rev-vdW-DF2 gives Ge3Sn2C3 in P3m1 (+3.6% uniaxial strain along [0001], other dimensions held) a near-Fermi-level density of states (DOS, window half-width ≈ 0.2 eV) of 0.324 states/eV per atom, a strain energy of 5.194 meV/atom and a uniaxial normal stress (compression negative) of 2.540 GPa.